DFT results

compound & space group & system & method & remark & result \\
\hline
tetragonal IrNi$_{2}$Ge & P4/mmm & - & MS0 & - & density of states within about 0.4 eV of the Fermi level 0.703 states/eV per atom \\
Nb2GaC MAX phase & P63/mmc & - & WC & - & density of states within about 0.4 eV of the Fermi level 0.406 states/eV per atom \\
orthorhombic YNi$_{3}$Al$_{2}$ & Cmmm & - & TM & - & density of states within about 0.4 eV of the Fermi level 0.723 states/eV per atom \\
trigonal Y$_{2}$Rh$_{3}$PdIn$_{2}$ & P3m1 & - & optB86b-vdW & - & density of states within about 0.4 eV of the Fermi level 0.627 states/eV per atom \\
tetragonal ScTi$_{2}$Ru$_{3}$ & P4/mmm & - & r2SCAN & - & density of states within about 0.4 eV of the Fermi level 0.393 states/eV per atom \\
tetragonal MnCoPt$_{6}$ & P4/mmm & neutral V$_{Pt}$ (next to 4 Mn and 8 Pt), 32 atoms/cell & r²SCAN+rVV10 & not the ground state & density of states within about 0.4 eV of the Fermi level 0.749 states/eV per atom; spin polarisation near the Fermi level -4.87 %; largest spin moment on one atom 4.197 μB \\
tetragonal AgZn$_{4}$ & I4/mmm & neutral V$_{Ag}$, 25 atoms/cell & HISS & - & density of states within about 0.4 eV of the Fermi level 0.225 states/eV per atom \\
tetragonal ordered Hf$_{0.5}$Ti$_{0.5}$CoCuAl & P-4m2 & neutral V$_{Hf}$, 32 atoms/cell & PBEsol & - & density of states within about 0.4 eV of the Fermi level 0.737 states/eV per atom; spin polarisation near the Fermi level -1.64 %; net spin moment of the cell 0.681 μB; largest spin moment on one atom 0.146 μB \\